First-principles data

compound, case, functional, remark, bond length O-C [Å], bond length O-Si [Å], hydrogen-bond length from H to its acceptor (accepted from O) [Å], height above the adsorbate-free surface's top heavy atom [Å]
OH-terminated α-cristobalite SiO2(101) bearing 4.9 single Si–OH groups per square nanometer, "O atom (in C3H9O4Si; bonded to C and Si; accepting an H bond from O) of the adsorbed product of the step O-SiMe2(OMe)* + O3 → O-SiMe(OMe)(OOOMe)* (earlier: SiMe2(OMe)2 binds at O-H and loses OMe as MeOH), surface coverage 0.61 nm⁻²", r²SCAN+rVV10, the product may have lower forms, 1.43, 1.64, 1.72, 1.6